Calculated properties

Crystal; Space group; Case; Functional; Remark; Result
A15 V3Ir (221) surface; Pm-3n; -; r²SCAN+rVV10; -; surface energy γ 3.8 J m⁻²
SmBiS3; Pnma; neutral S monovacancy; r²SCAN+rVV10; 4f moments left out; change in total supercell magnetisation on introducing a vacancy 0.00 μ_B
WCr2; Fd-3m; -; r2SCAN meta-GGA; -; magnetic moment 0.0 Bohr magnetons per atom
HgGeS; Pmmn; -; r²SCAN+rVV10; -; "theoretical density 7.11 g/cm³; energy relative to competing phases 83 meV atom⁻¹; atomization energy per atom 2.74 eV/atom; DOS(EF) 0.05 per eV per atom"
Mg3RhSn; Cmcm; (131) surface; DFT (PBEsol); -; surface energy γ 1.0 J m⁻²
CaCd2Se2S (310) surface; Cmc21; -; r²SCAN+rVV10; perhaps lowered by a distortion; surface energy γ 0.4 J m⁻²
HeLu2Hf2O7; Fd-3m; -; r2SCAN meta-GGA; -; K0 184 GPa
SrBe8Cd7Sn16P32; P-4; -; r²SCANh; -; magnetic moment 0.0 Bohr magnetons per atom